DFT results

## dissociation of Ir(cyclo[C(CH2)CHCHCHCH])(CHD)* into Ir(CHD)* and cyclo[C(CH2)CHCHCHCH]* on the Ir(211) surface, chd: 1,3-cyclohexadiene
rev-vdW-DF2 results
remark: this method puts whole depositions too far uphill; a pose with a barely broken bond is lower
reaction energy (each species adsorbed separately): -0.75 eV

## thermal ALD of IrSi on Si-terminated IrSi(011) (axes b < a < c) from Ir(EtCp)(cod), then Si2Cl6, then H2, doses: 10 Pa for 2 s then 100 Pa for 10 s then 100 Pa for 10 s, with 5 s purges, cod: 1,5-cyclooctadiene
a mean-field microkinetic model on r²SCAN+rVV10//rev-vdW-DF2 (worse than guessing on published processes) results
remark: this model missed its lab check; growth from the precursor alone may be false; the model has no sink for the precursor's carbon, so any that stays limits growth; no growth of IrSi, with solid SiC favoured; that may be false, as this functional puts deposition too far uphill; not yet steady
net Ir growth per cycle (300 °C): 0.00 atoms/nm²
net Si growth per cycle (300 °C): 0.013 atoms/nm²
net Ir growth per cycle (400 °C): 0.00 atoms/nm²
net Si growth per cycle (400 °C): 0.0077 atoms/nm²

## one added water molecule (whole or as two hydroxyls) in amorphous InGaZnO4 (cooled at 270 K/ps), at a site beside a void where it rests at charge 0 as two hydroxyls, with O bonded to Ga at 2.04 Å, In at 2.15 Å, In at 2.27 Å, and O bonded to Zn at 2.00 Å, In at 2.22 Å, In at 2.35 Å, Fermi level at the conduction band minimum, against water vapour
HSE results
remark: a learned potential made the glass; not checked against measurements, and a related check on crystals missed; without dispersion; one site in one model
formation energy (charge 0): -1.31 eV

## clean GaN(10-10), reaction NH3(g) → NH2* + H* (dissociative adsorption; NH2 goes to the Ga atom and H to the N atom) at two top atoms that surface each other across a trough (bare Ga and bare N), 1.32 nm² cell
transition-state theory on ωB97M-V//r²SCAN+rVV10 results
remark: r2SCAN+rVV10 missed its lab check on barriers
log10 of the rate constant of crossing the barrier in s⁻¹ (from the adsorbed state, 700 °C): 11.9
log10 of the rate constant of crossing the barrier in s⁻¹ (from the adsorbed state, 900 °C): 12.1
log10 of the rate constant of crossing the barrier in s⁻¹ (from the adsorbed state, 1100 °C): 12.3

## the gas-phase reaction MoCl5 + SiH(OSiH3)3 → MoHCl4 + SiCl(OSiH3)3, second reactant: a molecular model of a hydride; surface modeled: silica
PBE0-D3(BJ)//ωB97X-D3(BJ) results
remark: not checked against measurements
activation enthalpy at 298 K (from separated reactants, doublet path): 20.6 kJ/mol

## Li2In (space group Cmcm), r2SCAN structure, axes c < a < b
r²SCAN with spin–orbit coupling results
ballistic conductance per area (across the (111) plane): 0.484 ×10¹⁵ S/m²

## the gas-phase ion-pair formation e⁻ + SrCp → Sr⁺ + Cp⁻ + e⁻
B2GP-PLYP-D3(BJ)//ωB97X-D3(BJ) results
remark: not checked against measurements
thermochemical threshold energy at 0 K: 6.87 eV

## gas-phase dissociation Fe(allyl)2 → Fe(allyl) + allyl
B2GP-PLYP-D3(BJ)//ωB97X-D3(BJ) results
remark: not checked against measurements; a ground state's spin is unsure
bond dissociation energy at 0 K: 3.45 eV